With harmonic transition-state theory on optB88-vdW//rev-vdW-DF2, we obtain for the surface reaction RuO₃(OH)_ads → RuO₄_ads + H_ads on single-crystal Ru(10-11) (remark: the same calculation in rev-vdW-DF2 missed its lab check on barriers; a bond is so stretched that an adsorbate may be little more than its pieces; the barrier may be far too high, as the path may not begin at the reactant's lowest pose) a log10 of the forward rate constant in s⁻¹ at 200 °C of 1.0, a log10 of the forward rate constant in s⁻¹ at 300 °C of 3.2 and a log10 of the forward rate constant in s⁻¹ at 400 °C of 4.7.

Calculations on C on O's site next to Si on Al's site in alpha-Al2O3 (R-3c) (charge -3, C1 symmetry, local vibrational mode: the highest of 2, shared by the defect's C and Si) with r²SCAN (remark: its lab check passed, but had no case like this) yield a ν_harm of 1126 cm^-1, a harmonic vibrational frequency with silicon-30 substituted for the defect's silicon-28 atom of 1120 cm^-1 and a harmonic wavenumber ν̃ with the defect's carbon-12 atom replaced by carbon-13 of 1093 cm^-1.

With r²SCAN, we obtain for a Pt interstitial defect in GaN (in its lowest form at each charge) (remark: not checked against measurements) a lowest eigenvalue of the elastic dipole tensor in charge state +1, with the Fermi level at the VBM (positive for lattice expansion) of 25.8 eV, an intermediate principal value of the elastic dipole tensor (positive = expansive) for charge state +1, Fermi level at the VBM of 26.1 eV and an elastic dipole tensor, max. principal value (q = +1, E_F at VBM, > 0 for expansion) of 34.5 eV.

Calculations on SiH₄ bound to hydroxylated monoclinic HfO₂(001), areal density of bridging OH 7.6/nm² (coverage 0.95 per nm², intact) with r2SCAN+rVV10 (remark: not checked against measurements) yield an adsorption energy E_ads (negative = exothermic) of -0.34 eV.